Computed values

At the r2SCAN meta-GGA level, the arsenic vacancy with 2 added fluorine atoms near the interface of Al2O3 on Ga-terminated GaAs(001) (1.7 Å deep in GaAs, from interface 1 at its cation-terminated top (001) face bordering Al2O3) (remark: one site in one model; the same calculation in HSE06 missed its lab check) shows a transition level above valence band of GaAs (+1/-1) of 0.56 eV.